DFT results

PW6B95-D3(BJ)//ωB97X-D3(BJ) gives the reactant complex of the gas-phase oxidative addition Rh(C2H4)(acac) + CH3CH2I → Rh(C2H4)(C2H5)(acac)I (singlet; acac: acetylacetonate) (remark: not checked against measurements) a relative enthalpy ΔH at 298 K (isolated reactants taken as zero) of -102.5 kJ mol⁻¹.

PW6B95-D3(BJ)//ωB97X-D3(BJ) predicts that the reactant complex of the gas-phase reaction Si(CH3)3(N(CH3)2) + Si(NH2)(OSiH3)3 → Si(CH3)3(NH2) + Si(OSiH3)3(N(CH3)2) (singlet; second reactant: a molecular model of an amino group on oxide; surface modeled: silicon oxynitride) (remark: not checked against measurements) has a relative enthalpy ΔH at 298 K (isolated reactants taken as zero) of -29.7 kJ mol⁻¹.

r²SCAN-D4//ωB97X-D3(BJ) gives the reactant complex of the gas-phase protolysis MoH2Cp2 + CH3OH → MoH2(CH3O)Cp + CpH (singlet) (remark: not checked against measurements) a relative enthalpy ΔH at 298 K (isolated reactants taken as zero) of -29.2 kJ mol⁻¹.

r²SCAN-D4//ωB97X-D3(BJ) gives the product adduct in the gas-phase ligand-exchange reaction of Ga(CH3)3 with Al(C2H5)3 to give Ga(C2H5)(CH3)2 and Al(C2H5)2(CH3) (spin multiplicity 1) (remark: not checked against measurements) a relative enthalpy ΔH at 298 K (isolated reactants taken as zero) of -76.6 kJ mol⁻¹.

ωB97M-V//ωB97X-D3(BJ) predicts that the reactant complex of the gas-phase protolysis Co(tmeda)Cl2 + CH3OH → Co(tmeda)(CH3O)Cl + HCl (quartet; tmeda: tetramethylethylenediamine) (remark: not checked against measurements) has a relative enthalpy ΔH at 298 K (isolated reactants taken as zero) of -50.7 kJ mol⁻¹.

PW6B95-D3(BJ)//ωB97X-D3(BJ) predicts that the prereaction complex for gas-phase formation of AlF2I and HF from AlF3 and HI by protonolysis (spin multiplicity 1) (remark: not checked against measurements) has a relative enthalpy ΔH at 298 K (isolated reactants taken as zero) of -44.8 kJ mol⁻¹.

ωB97M-V//ωB97X-D3(BJ) predicts that an intermediate in the gas-phase ligand-exchange reaction RhCl3 + AlI3 → RhCl2I + AlClI2 (spin multiplicity 1, containing both the breaking and the forming bonds) (remark: not checked against measurements; a ground state's spin is unsure) has a relative enthalpy ΔH at 298 K (isolated reactants taken as zero) of -225.1 kJ mol⁻¹.

ωB97M-V//ωB97X-D3(BJ) gives the reactant complex (RC) for gas-phase formation of MoO(OSi(OSiH3)3)(CH3)Br2 from MoO2Br2 and Si(CH3)(OSiH3)3 (singlet; second reactant: a molecular model of a methyl; surface modeled: a low-k organosilicate) (remark: not checked against measurements) a relative enthalpy ΔH at 298 K (isolated reactants taken as zero) of -35.2 kJ mol⁻¹.

r²SCAN-D4//ωB97X-D3(BJ) gives the product complex of the gas-phase reaction HCl + Si(OH)3(Si(OH)3) → SiH(OH)3 + SiCl(OH)3 (singlet; second reactant: a molecular model of an oxygen vacancy, which is an Si-Si bond; surface modeled: silica) (remark: not checked against measurements) a relative enthalpy ΔH at 298 K (isolated reactants taken as zero) of -167.9 kJ mol⁻¹.

ωB97M-V//ωB97X-D3(BJ) predicts that the product complex for Al(CH3)3 + SiH(OSiH3)3 → AlH(CH3)2 + Si(CH3)(OSiH3)3 in the gas phase (singlet; second reactant: a molecular model of a hydride; surface modeled: silica) (remark: not checked against measurements) has a relative enthalpy ΔH at 298 K (isolated reactants taken as zero) of -92.0 kJ mol⁻¹.

ωB97M-V//ωB97X-D3(BJ) predicts that an intermediate in the gas-phase ligand-exchange reaction SiCl4 + AlH3 → SiHCl3 + AlH2Cl (spin multiplicity 1, containing both the breaking and the forming bonds) (remark: not checked against measurements) has a relative enthalpy ΔH at 298 K (isolated reactants taken as zero) of 7.4 kJ mol⁻¹.

ωB97M-V//ωB97X-D3(BJ) gives an intermediate of the gas-phase oxidative addition Rh(C2H4)Cp + SiH2Cl2 → Rh(SiH2Cl)(C2H4)CpCl (singlet, with both the old and the new bonds, off the path) (remark: not checked against measurements) a relative enthalpy ΔH at 298 K (isolated reactants taken as zero) of -64.4 kJ mol⁻¹.

PW6B95-D3(BJ)//ωB97X-D3(BJ) gives the prereaction complex for gas-phase formation of Rh(SiH2Cl)Cl2(CO)2 from RhCl(CO)2 and SiH2Cl2 by oxidative addition (OA) (spin multiplicity 1) (remark: not checked against measurements) a relative enthalpy ΔH at 298 K (isolated reactants taken as zero) of -74.4 kJ mol⁻¹.

r²SCAN-D4//ωB97X-D3(BJ) gives the product adduct in the gas-phase ligand-exchange reaction of MoO2I2 with Si2H6 to give MoH(O)2I and SiH3SiH2I (spin multiplicity 1) (remark: not checked against measurements) a relative enthalpy ΔH at 298 K (isolated reactants taken as zero) of 56.7 kJ mol⁻¹.

ωB97M-V//ωB97X-D3(BJ) gives an intermediate in the gas-phase ligand-exchange reaction MoOCl3 + AlH3 → MoH(O)Cl2 + AlH2Cl (doublet, with both the old and the new bonds) (remark: not checked against measurements) a relative enthalpy ΔH at 298 K (isolated reactants taken as zero) of -149.9 kJ mol⁻¹.

PW6B95-D3(BJ)//ωB97X-D3(BJ) gives the reactant complex of the gas-phase reaction HfCl4 + HOSiH2OSiH2OH → Hf(OSiH2OSiH2OH)Cl3 + HCl (singlet; path: direct proton transfer from the second OH; second reactant: a molecular model of a pair of neighbouring silanols; surface modeled: silica) (remark: not checked against measurements) a relative enthalpy ΔH at 298 K (isolated reactants taken as zero) of -123.7 kJ mol⁻¹.

r²SCAN-D4//ωB97X-D3(BJ) gives the product adduct in the gas-phase ligand-exchange reaction of AlH(CH3)2 with SiH2Cl2 to give Al(CH3)2Cl and SiH3Cl (spin multiplicity 1) (remark: not checked against measurements) a relative enthalpy ΔH at 298 K (isolated reactants taken as zero) of -112.5 kJ mol⁻¹.

PBE0-D3(BJ)//ωB97X-D3(BJ) gives an intermediate of the gas-phase ligand exchange MoO2Br2 + Al(N(CH3)2)3 → MoO2(N(CH3)2)Br + Al(N(CH3)2)2Br (spin multiplicity 1, containing both the breaking and the forming bonds) (remark: not checked against measurements) a relative enthalpy ΔH at 298 K (isolated reactants taken as zero) of -129.5 kJ mol⁻¹.

PBE0-D3(BJ)//ωB97X-D3(BJ) predicts that the reactant complex (RC) of MoCl5(g) + Si(OH)(OSiH3)3(g) → Mo(OSi(OSiH3)3)Cl4(g) + HCl(g) (doublet; second reactant: a molecular model of a lone silanol; surface modeled: silica) (remark: not checked against measurements) has a relative enthalpy ΔH at 298 K (isolated reactants taken as zero) of -70.4 kJ mol⁻¹.

PBE0-D3(BJ)//ωB97X-D3(BJ) gives the reactant complex of the gas-phase reaction Ru(EtCp)(dmpd) + Si(OH)(NH2)3 → Ru(OSi(NH2)3)(dmpd) + EtCpH (singlet; second reactant: a molecular model of a silanol on nitride; surface modeled: silicon nitride; EtCpH: 1-ethylcyclopentadiene, dmpd: 2,4-dimethylpentadienyl) (remark: not checked against measurements) a relative enthalpy ΔH at 298 K (isolated reactants taken as zero) of -35.5 kJ mol⁻¹.

r²SCAN-D4//ωB97X-D3(BJ) predicts that the reactant complex of the gas-phase reaction CoCp(CO) + HOSiH2OSiH2OH → CoH(OSiH2OSiH2OH)Cp(CO) (triplet; second reactant: a molecular model of a pair of neighbouring silanols; surface modeled: silica) (remark: not checked against measurements) has a relative enthalpy ΔH at 298 K (isolated reactants taken as zero) of -49.8 kJ mol⁻¹.

r²SCAN-D4//ωB97X-D3(BJ) predicts that an intermediate of the gas-phase ligand exchange Co(acac)2 + AlH3 → CoH(acac) + AlH2(acac) (quartet, with both the old and the new bonds; acac: acetylacetonate) (remark: not checked against measurements) has a relative enthalpy ΔH at 298 K (isolated reactants taken as zero) of -139.5 kJ mol⁻¹.

ωB97M-V//ωB97X-D3(BJ) predicts that the prereaction complex for gas-phase formation of MoO2(NH2NH)F and HF from MoO2F2 and N2H4 by protonolysis (spin multiplicity 1) (remark: not checked against measurements) has a relative enthalpy ΔH at 298 K (isolated reactants taken as zero) of -96.1 kJ mol⁻¹.

PW6B95-D3(BJ)//ωB97X-D3(BJ) predicts that the entrance complex for the Al(CH3)2 + H2O abstraction channel of the gas-phase AlH(CH3)2 + OH reaction (doublet spin state) (remark: not checked against measurements) has a relative enthalpy ΔH at 298 K (isolated reactants taken as zero) of -222.5 kJ mol⁻¹.

r²SCAN-D4//ωB97X-D3(BJ) gives the reactant complex of the gas-phase ligand exchange Ir(MeCp)(chd) + AlCl3 → Ir(chd)Cl + Al(MeCp)Cl2 (singlet; chd: 1,3-cyclohexadiene) (remark: not checked against measurements) a relative enthalpy ΔH at 298 K (isolated reactants taken as zero) of -72.9 kJ mol⁻¹.

PW6B95-D3(BJ)//ωB97X-D3(BJ) gives the reactant complex of the gas-phase reaction CH3C(O)OH + Si(NH2)(OSiH3)3 → NH3 + Si(OSiH3)3(OC(O)(CH3)) (singlet; second reactant: a molecular model of an amino group on oxide; surface modeled: silicon oxynitride) (remark: not checked against measurements) a relative enthalpy ΔH at 298 K (isolated reactants taken as zero) of -44.6 kJ mol⁻¹.

r²SCAN-D4//ωB97X-D3(BJ) predicts that an intermediate in the gas-phase ligand-exchange reaction NbBr5 + AlI3 → NbBr4I + AlBrI2 (spin multiplicity 1, containing both the breaking and the forming bonds) (remark: not checked against measurements) has a relative enthalpy ΔH at 298 K (isolated reactants taken as zero) of -69.3 kJ mol⁻¹.

ωB97M-V//ωB97X-D3(BJ) predicts that the reactant complex of the gas-phase ligand exchange Cu(acac)2 + BH3 → CuH(acac) + BH2OC(CH3)(CHC(CH3)(O)) (doublet; acac: acetylacetonate) (remark: not checked against measurements) has a relative enthalpy ΔH at 298 K (isolated reactants taken as zero) of -82.1 kJ mol⁻¹.

PW6B95-D3(BJ)//ωB97X-D3(BJ) predicts that the prereaction complex for gas-phase formation of MoH(OH)Cl4 from MoCl4 and H2O by oxidative addition (OA) (triplet electronic state) (remark: not checked against measurements) has a relative enthalpy ΔH at 298 K (isolated reactants taken as zero) of -57.5 kJ mol⁻¹.

r²SCAN-D4//ωB97X-D3(BJ) predicts that an intermediate of the gas-phase ligand exchange Rh(cod)Cp + Al(CH3)3 → Rh(CH3)(cod) + Al(CH3)2Cp (singlet, with both the old and the new bonds; cod: 1,5-cyclooctadiene) (remark: not checked against measurements) has a relative enthalpy ΔH at 298 K (isolated reactants taken as zero) of 7.8 kJ mol⁻¹.

PW6B95-D3(BJ)//ωB97X-D3(BJ) gives the product adduct in the gas-phase ligand-exchange reaction of IrCl(CO)3 with Al(CH3)3 to give Ir(CH3)(CO)3 and Al(CH3)2Cl (spin multiplicity 1) (remark: not checked against measurements) a relative enthalpy ΔH at 298 K (isolated reactants taken as zero) of -122.6 kJ mol⁻¹.

PBE0-D3(BJ)//ωB97X-D3(BJ) gives an intermediate of the gas-phase ligand exchange TaCl5 + AlH(CH3)2 → TaHCl4 + Al(CH3)2Cl (singlet, with both the old and the new bonds) (remark: not checked against measurements) a relative enthalpy ΔH at 298 K (isolated reactants taken as zero) of -139.2 kJ mol⁻¹.